First-principles data

1. SrCaCu2O4 (I4/mmm): r2SCAN+U volume 12.5 Å3/atom
2. SrIrPtGa2 (P4/nmm), 193Ir Mössbauer spectrum: r2SCAN chemical isomer shift of Ir relative to iridium metal -0.23 mm/s
3. Ca4ScAg5 (P4/mmm): r2SCAN bulk elastic modulus 46 GPa
4. T-La2CuO4 (I4/mmm): r2SCAN number of electrons in occupied 5d states per La atom 1.2, occupied La 5d band center relative to the valence band maximum -3.58 eV, number of electrons in occupied 4f states per La atom 0.2, occupied La 4f band center relative to the valence band maximum -2.66 eV, number of electrons in occupied 3d states per Cu atom 9.2, occupied Cu 3d band center relative to the valence band maximum -2.55 eV
5. Cs4U3PuS8 (R-3m): r2SCAN+rVV10 U 6d PDOS at EF (states/eV/U atom) 0.13, U 5f PDOS at EF (states/eV/U atom) 0.45, Pu 6d PDOS at EF (states/eV/Pu atom) 0.14, Pu 5f PDOS at EF (states/eV/Pu atom) 0.52, S 3p PDOS at EF (states/eV/S atom) 0.023
6. Li4Cu3Cr3Te2O16 (P1): r2SCAN+U total magnetic moment per atom 0.11 Bohr magnetons per atom
7. RbLaPuCl6 (P-31c): r2SCAN+U volume 36.7 Å3/atom
8. Gd2W4O15 (P21/c): r2SCAN 11 component of the elastic stiffness tensor in Voigt notation 84.8 GPa, 12 component of the elastic stiffness tensor in Voigt notation 32.4 GPa, 13 component of the elastic stiffness tensor in Voigt notation 23.0 GPa, 22 component of the elastic stiffness tensor in Voigt notation 108 GPa, 23 component of the elastic stiffness tensor in Voigt notation 46.3 GPa, 33 component of the elastic stiffness tensor in Voigt notation 63.2 GPa
9. C35H38O5 (P1): r2SCAN+rVV10 shifted to the HSE06 gap lowest photon energy with direct absorption coefficient α_dir ≥ 1 μm⁻¹ 5.07 eV, calculated blueshift of the absorption onset from the bandgap 0.05 eV, lowest photon energy with direct absorption coefficient α_dir ≥ 10 μm⁻¹ 5.44 eV, absorption coefficient at 589 nm from direct transitions 0.00 per μm, theoretical maximum power conversion efficiency of a 0.5 μm thick solar cell from direct absorption 0.0 %
10. GaZrF5 (C2/c): r2SCAN number of electrons in occupied 4s states per Ga atom 1.8, occupied Ga 4s band center relative to the valence band maximum -1.27 eV, number of electrons in occupied 4p states per Ga atom 0.5, occupied Ga 4p band center relative to the valence band maximum -3.64 eV, number of electrons in occupied 4d states per Zr atom 1.5, occupied Zr 4d band center relative to the valence band maximum -5.45 eV
11. Y2Rh2Si3 (Cmcm): r2SCAN unscreened Drude ħω_p 2.98 eV, minimum unscreened ħω_p over polarizations 2.24 eV, lowest-energy plasmon 17.11 eV, −Re(ε)/Im(ε) at a wavelength of 633 nm 0.13, solar absorptance of an opaque sample 47 %, visible light transmittance of a 10 nm film 30 %
12. FeCo5 (P-62m): r2SCAN principal component of the electric field gradient at the iron site 0.45 ×10²¹ V/m², EFG asymmetry parameter η at the Fe site 0.00